When one triplet O2 molecule in amorphous-phase ZrO2 is calculated with r2SCAN+rVV10 (remark: not checked against measurements; a learned potential made the glass; the search can miss sites where the gas takes an electron or reacts; in some cells the gas is partly an ion, which semilocal DFT favours, or some of the gas's spin passes to the glass), the solution energy at the most stable site (relative to the free gas, negative if bound, median of 5 cells) is 0.77 eV and the median solution energy over 5 cells with zero-point correction (most favourable site in each, relative to the free gas, negative if bound) is 0.82 eV.
We ran PBEsol ΔSCF on r2SCAN+rVV10 geometries on a W atom (in C5O5W; bonded to 5 C, and to 3 Al of the surface) of the adsorbed product of the step W(CO)6 → W(CO)5* + CO* on bare Al(111) surface (coverage 0.91 per nm²) (remark: its lab check passed, but had no case like this; its calibration, in a metal, may not carry over; the product may have lower forms; less sure for a transition metal in a compound) and found that its EB(W 4f7/2) (EF = 0, calibrated to one experimental line) is 31.67 eV.
When the reaction SiCl2N(CH3)2* → N(CH3)2* + SiCl2* on Si-terminated HfSi(210) (axes b < c < a) is calculated with RPBE//rev-vdW-DF2 (remark: not checked against measurements), the reaction energy at infinite separation of the adsorbed species is 0.26 eV.
We ran r2SCAN on PBEsol geometries on randomly placed Mg atoms on Ta sites in Ta (Im-3m) (3.0 per 100 lattice sites) and found that its approx. Ta share of PDOS(EF) is 100 % and its approx. Mg share of PDOS(EF) is 0.0 %.
When the SiH(SiH3)2-SiH3 + HO2⁻ reaction in water (Si–Si bond oxidation, silicon cluster model) (2 further explicit waters, etchant at 1 mol/L, multistep oxidation) is calculated with ωB97M-V/SMD//B3LYP-D4 (remark: this method missed its lab check), the contribution of the gas-phase electronic energy to Δ‡G at T = 25 °C is -103.4 kJ mol⁻¹, the implicit solvation term in ΔG‡ (25 °C) is 98.5 kJ mol⁻¹, the zero-point vibrational energy (ZPVE) contribution to the Gibbs energy of activation at 25 °C is 7.0 kJ mol⁻¹, the thermal enthalpy term in the activation free energy at 25 °C is -1.0 kJ mol⁻¹ and the entropy correction (-TΔS) to the Gibbs activation energy at 25 °C is 54.1 kJ mol⁻¹.
We ran harmonic transition-state theory on optB88-vdW//rev-vdW-DF2 on SiHF(ads) → SiF(ads) + H(ads) on Si-terminated Mo5Si3(110) (remark: the same calculation in rev-vdW-DF2 missed its lab check on barriers; the barrier may be too low, as DFT didn't follow the whole path) and found that its log10 k_fwd (s⁻¹) at 200 °C is 5.9, its log10 k_fwd (s⁻¹) at 300 °C is 7.1, its log10 k_fwd (s⁻¹) at 400 °C is 7.9 and its lg(k_rev/s⁻¹) at 300 °C, site-normalised, unit coverages is 5.8.
When the fluorine–aluminum complex (F_i–Al_Si) in α-quartz SiO2 (P3221) (net spin 1 μB at charge +1 and 0 μB at charge 0) is calculated with HSE (remark: the same atoms are lower as another defect; such values missed their lab check), the effective vibrational quantum ħΩ at charge +1 along the generalized coordinate Q between charge states +1 and 0 is 27 meV, the E(q = 0, Req of q = +1) − E(q = 0, Req of q = 0) is 1.19 eV, the Huang–Rhys factor S for relaxation in charge state 0 from the geometry of charge state +1 is 27, the effective vibrational quantum ħΩ at charge 0 along the generalized coordinate Q between charge states +1 and 0 is 35 meV and the PL FWHM (0 K, electron capture, initial charge +1) is 0.66 eV.
We ran HSE06//r2SCAN+rVV10 on the reaction H2O(g) → O(surface) + H2(g) on initially clean GaAs(110) after adsorption of 0.7 O atoms per nm² (1.35 nm² cell) (remark: r2SCAN+rVV10 missed its lab check on metals; a rebuilt layer, which a real surface needn't reach) and found that its avg. reaction energy, zero to current coverage is 1.12 eV.
We ran r2SCAN on r2SCAN+rVV10 geometries on the reaction Si-CH3 + CH3OH → Si-OCH3 + CH4 of one molecule with one Si-CH3 bond in low-k organosilicate glass (SiCOH) with a 1:3 CH3:Si ratio (Si30C10O55H30 supercell) (at one 1.84 Å bond picked as typical, with the attacked Si bonded to 3 O and 1 C, and the leaving C to 3 H and 1 Si at angles of 109°, 111° and 112° to the bond) (remark: barely checked against measurements; the glass is a bond-switching model; probably about 0.2 eV too low, to judge by coupled cluster on molecules) and found that its reaction barrier measured from the free molecule and the empty glass is 1.85 eV and its energy barrier relative to the most stable pre-reaction complex at the bond is 1.96 eV.
When the gas-phase protolysis GeH4 + HBr → GeH3Br + H2 is calculated with ωB97X-D3(BJ), the newly formed Ge–Br bond distance in product 1 is 2.30 angstrom, the Mayer bond order of the new Ge-Br bond in the first product is 1.01, the q_Ge (Hirshfeld, product 1) is 0.30 e, the H–H bond distance (new bond, second product) is 0.76 angstrom and the H–H Mayer bond order (newly formed bond, second product) is 1.00.
When the cadmium–cadmium complex (CdGa–CdGa) in GaN (net spin 1 μB at charge -1 and 0 μB at charge -2) is calculated with HISS (remark: the pair isn't bound at some charges; such values missed their lab check), the PL FWHM (0 K, electron capture, initial charge -1) is 0.40 eV and the emission FWHM at 0 K for hole capture in charge state -2 is 0.36 eV.
We ran r²SCAN on Ti diffusion along the Mo(110)/Ta-terminated WC-type TaN(0001) coincidence interface (matched at 15:14 surface cells, rotated by 0.4°, TaN strained by 1.4% and -0.7%) (remark: this method missed its lab check; an idealized interface) and found that its sum of migration energy along [-111] and any defect formation energy is 4.89 eV, its sum of migration energy along [1-12] and any defect formation energy is 4.50 eV, its activation energy in the easiest direction minus the bulk value is -0.06 eV and its lowest grain-boundary diffusion activation energy relative to bulk, including the segregation energy is 0.06 eV.
We ran r²SCAN on an interstitial gallium atom (Ga_i) in InP (in the lowest form on its migration path) (remark: this method missed its lab check) and found that its V_rel (q = +1, EF = VBM) is 21.6 Å³ and its relaxation volume in charge state +1 with the Fermi level at the conduction band minimum is 35.3 Å³.
When the reaction Ru(CO)4* → Ru(CO)3* + CO* on Ru/Si-terminated CsCl-type RuSi(110) precovered with 6.2 CH3 per nm² (0.97 nm² cell) is calculated with harmonic transition-state theory on r2SCAN+rVV10//rev-vdW-DF2 (remark: the same calculation in rev-vdW-DF2 missed its lab check on clean surfaces' barriers; the surface itself rearranges; an adsorbed state may be short-lived; the layer rearranges into a higher form than its reference, and a lower one may exist; no saddle, as the path falls straight to the products; may be too fast, as any rise to the separated fragments isn't counted), the log10 k_fwd (s⁻¹) at 200 °C is 13.0, the log10 k_fwd (s⁻¹) at 300 °C is 13.1 and the log10 k_fwd (s⁻¹) at 400 °C is 13.1.
We ran LAK on r2SCAN geometries on an O atom (bonded to 1 In and 2 Zn; 1.84 Å from the defect) at interstitial H (charge +1; as a hydroxyl; nearest metals Zn at 2.4 Å, Zn at 2.6 Å, Zn at 2.6 Å, Zn at 2.8 Å and Zn at 2.9 Å) in amorphous In-Zn oxide (In:Zn = 1:5) (remark: such values missed their lab check; a learned potential made the glass; includes a lasting rearrangement of the glass; the sign means little, as η is near 1) and found that its ¹⁷O quadrupolar coupling constant C_Q is 3.13 MHz.
We ran r²SCAN on a Si vacancy with added H near the interface of SiO2 on Si0.75Ge0.25(001) strained to Si (3.5 Å into the Si0.75Ge0.25 from interface 1) (remark: one site in one model; a nearby site is lower; a lower state of another sort isn't counted; includes a wider rearrangement of the stack; the defect moves or rebonds away from this site; not checked against measurements) and found that its binding energy of H relative to an interstitial H 8.3 Å into the Si0.75Ge0.25, EF at the VBM of Si0.75Ge0.25 (positive = bound) is 2.46 eV and its Eb (positive = bound) vs. H_i at 8.3 Å depth in Si0.75Ge0.25, EF = (EV + EC)/2 of Si0.75Ge0.25 is 2.74 eV.
When the reaction Ni(tmeda)Cl2* → Ni(tmeda)Cl* + Cl* on Ni/Si-terminated NiSi(111) precovered with 3.9 I per nm² (1.54 nm² cell, tmeda: tetramethylethylenediamine) is calculated with harmonic transition-state theory on rev-vdW-DF2 (remark: this method missed its lab check on clean surfaces' barriers; may be too fast, as any rise to the separated fragments isn't counted), the log10 k_fwd (s⁻¹) at 200 °C is 8.5, the log10 k_fwd (s⁻¹) at 300 °C is 9.2 and the log10 k_fwd (s⁻¹) at 400 °C is 9.7.
When the band of the O-H stretch of weakly hydrogen-bonded OH bonded to two Hf (the higher in wavenumber of 2 such; one mode per cell) at the reacting site after the step O-H* + (O)2HfCl2* → (O)3HfCl* + HCl (earlier: HfCl4 binds at O-H and loses Cl as HCl, then the grafted group loses Cl as HCl to another O-H; one surface proton had also moved) on hydroxylated monoclinic HfO2(001), with 7.6 bridging OH per nm² (1.1 nm² cell) is calculated with rev-vdW-DF2 (remark: such values missed their lab check in r2SCAN+rVV10; the product may have lower forms), the vibrational frequency in the harmonic approximation is 3593 1/cm.
When interstitially incorporated H in amorphous In–Ga–Sn–Zn–O (atomic ratio In:Ga:Sn:Zn = 2:1:1:2) (145-atom sample no. 5) is calculated with HISS + transition-state theory with r2SCAN prefactors (remark: a learned potential made the glass; the activation energy is too high, to judge by measurements on In-Ga-Zn oxides), the lg(D / cm² s⁻¹) at 100 °C for q = +1 is -21.0, the lg(D / cm² s⁻¹) at 200 °C for q = +1 is -16.7, the lg(D / cm² s⁻¹) at 300 °C for q = +1 is -13.8 and the lg(D / cm² s⁻¹) at 400 °C for q = +1 is -11.9.
We ran r²SCAN on diffusion of yttrium-site calcium via yttrium vacancies in bixbyite Y2O3 (path: the lowest for long-range travel, charge -4) (remark: the pair may not be bound; a rival form or path lies close; not checked against measurements) and found that its lowest eigenvalue of the saddle-point elastic dipole tensor relative to the orientation-averaged ground state (positive for lattice expansion) is -8.7 eV, its middle principal value of the elastic dipole difference between the transition state and the orientational average of the ground state, positive for expansion is -0.3 eV and its highest principal value of the activation elastic dipole tensor (saddle point minus orientation-averaged ground state, positive for expansion) is 5.2 eV.
We ran HSE on Al on Si's site next to Si on C's site in 4H-SiC (P63mc) (in its lowest form at each charge) (remark: the pair may not be bound; not checked against measurements) and found that its V_rel (q = -1, EF = VBM) is 18.6 Å³, its relaxation volume in charge state -1 with the Fermi level at the conduction band minimum is 18.2 Å³, its rate of change of the formation energy with equibiaxial tensile strain in (001), charge -1, Fermi level at the top of the valence band is -484 meV/% and its first derivative of the defect formation energy with respect to tensile strain, [100] uniaxial stress, q = -1, Fermi level pinned at the top of the valence band is -192 meV/%.
We ran r²SCAN on a Ga atom (bonded to 5 O; 3.71 Å from the defect) at interstitial H (charge -1; as H on metal; nearest metals In at 1.8 Å, Ga at 1.9 Å, Ga at 2.3 Å, In at 2.6 Å and Ga at 3.7 Å) in amorphous 3:2:1 indium-gallium-zinc oxide (remark: not checked against measurements; a learned potential made the glass; usually not the lowest form at this charge; includes a lasting rearrangement of the glass; without the cell's charged background, about 0.2 eV higher per unit of positive charge; with the core hole its sign may differ) and found that its initial-state Ga 1s core-level binding energy shift relative to the Ga average in the defect-free film is -0.01 eV and its initial-state Ga 1s core-level binding energy shift relative to the same atom in the defect-free structure is -0.02 eV.
We ran HSE06 + one-dimensional multiphonon theory on a substitutional strontium impurity at the aluminum site (SrAl) in AlN (net spin 3 μB at charge +2 and 2 μB at charge +1, in a metastable form at charge +1) (remark: the spin is unsure; the carrier changes its orbital on the way; such values missed their lab check badly, and real capture can be far faster) and found that its direct multiphonon-emission cross section for valence-band hole capture at room temperature, q = +1 is 7.1e-20 cm², its direct multiphonon-emission cross section for valence-band hole capture at 150 K, q = +1 is 4e-21 cm², its direct multiphonon-emission cross section for valence-band hole capture at 450 K, q = +1 is 2.9e-19 cm², its hole capture coefficient Cp at room temperature by direct multiphonon capture, initial charge state +1 is 6.6e-13 cm³/s and its Ea of the hole-capture cross-section σp(T) around 300 K (initial charge state q = +1) is 0.10 eV.
When the gas-phase protolysis Ru(MeCp)2 + N2H4 → Ru(NH2NH)(MeCp) + MeCpH (MeCpH: 1-methylcyclopentadiene) is calculated with transition-state theory with Eckart tunneling on r2SCAN-D4//ωB97X-D3(BJ) (remark: the same calculation in ωB97M-V missed its lab check on rates; part of the path wasn't followed, so the barrier may be higher), the log10 rate constant (cm3 molecule-1 s-1, 100 °C, high-P limit) is -37.8, the log10 rate constant (cm3 molecule-1 s-1, 200 °C, high-P limit) is -32.8, the log10 rate constant (cm3 molecule-1 s-1, 300 °C, high-P limit) is -29.6 and the log10 rate constant (cm3 molecule-1 s-1, 400 °C, high-P limit) is -27.3.